Calculated properties

[r²SCAN+rVV10] Si(111), with one H on each top Si atom, etch step (*Si)2SiBr2 + Br(g) → (*Si)SiBr3 + *Si• (Br• breaking the Si-Si back bond; once the site has reacted with 1 HBr), 1.15 nm² cell (remark: the path was followed in a higher electronic state; without the halogen atom's spin-orbit coupling): zero-point energy correction to the reaction energy, from separated reactants to product = 0.01 eV
[r²SCAN+rVV10] Zn/Hf co-doped rocksalt GaN with 25% Zn and 25% Hf on the cation sites, zero stress, one Ga24Zn12Hf12N48 special quasirandom structure (SQS) (remark: not checked against measurements): a = 4.349 Å
[ωB97M-V//ωB97X-D3(BJ)] the gas-phase dissociative electron attachment e⁻ + ZnCl2(SMe2) → ZnCl(SMe2) + Cl⁻ (remark: not checked against measurements): thermochemical threshold at 0 K = 1.02 eV
[a mean-field microkinetic model on r²SCAN+rVV10//rev-vdW-DF2 (worse than guessing on published processes)] thermal ALD of Rh on Rh(111) from [RhCl(PF3)2]2, then CH3OH, doses: 10 Pa for 2 s then 100 Pa for 10 s, with 5 s purges (remark: this model missed its lab check; the slab's lower magnetic state isn't used; unlimited, CVD-like growth from an endless supply of gas): net Rh atom uptake per ALD cycle at 400 °C = 0.39 atoms/nm²
[r²SCAN + T-matrix and Boltzmann transport] wurtzite AlN (P63mc), Mn on Al's site, charge -1, 5 unpaired electrons, no free-carrier scattering, 1e20 defects/cm³, averaged over directions (remark: this method missed its lab check on dopants that give free carriers; leaves out scattering by the defect's spin or reorientation): lattice thermal conductivity at 300 K with defect scattering from the mass difference only = 232 W m-1 K-1
[HISS] oxygen interstitial defect in a-Ga-Zn-O, Ga/Zn = 5/1, site geometry at q = 0: peroxide, O(1)–Ga 2.00 Å, O(1)–Zn 2.32 Å, O(2)–Ga 1.89, 1.93 Å (remark: a learned potential made the glass; not checked against measurements, and a related check on crystals missed; one site in one model): transition level (0/2−) below Ec = 2.20 eV, transition level (0/2−) above Ev = 2.06 eV
[ωB97M-V//ωB97X-D3(BJ)] H atom loss from gas-phase SiH2F2⁻ to give SiHF2⁻ (remark: not checked against measurements; the ion is at best metastable): dissociation energy at 0 K = 1.45 eV
[RPBE + transition-state theory with r²SCAN vibrations] hexagonal VSi2 (P6222), stoichiometric composition (remark: the same calculation in r2SCAN missed its lab check on diffusion in compounds; leaves out a mechanism that could be faster; a lower path may exist): Ea(Df.u., ∥ c, 300 °C) for net transport of whole formula units, non-tracer = 6.44 eV, log10 of the mass-transport (not tracer) diffusion coefficient of whole formula units in cm²/s at 100 °C along the c axis = -84.7, log10 of the mass-transport (not tracer) diffusion coefficient of whole formula units in cm²/s at 300 °C along the c axis = -54.4, log10 of the mass-transport (not tracer) diffusion coefficient of whole formula units in cm²/s at 400 °C along the c axis = -46.0